First-principles data

TASK gives an O vacancy with added H near the interface of amorphous Al2O3 on β-Ga2O3(-201) (3.1 Å into the amorphous Al2O3 from interface 1) (remark: one site in one model; the passivant doesn't stay bonded at the defect; includes a wider rearrangement of the stack; its depth differs with its charge; the same calculation in HSE06 missed its lab check) a transition level above valence band of β-Ga2O3 (+3/+1) of 2.50 eV.

TASK predicts that V_O near the a-SiO<sub>2</sub>/β-Ga<sub>2</sub>O<sub>3</sub>(-201) interface (a-SiO<sub>2</sub> side, 1.3 Å from interface 2, site with 2 Si nearest neighbors) (remark: one site in one model; a metastable level in HSE06; the same calculation in HSE06 missed its lab check) has a transition level above valence band of β-Ga2O3 (+2/+1) of 3.05 eV and a transition level above valence band of β-Ga2O3 (+1/0) of 1.69 eV.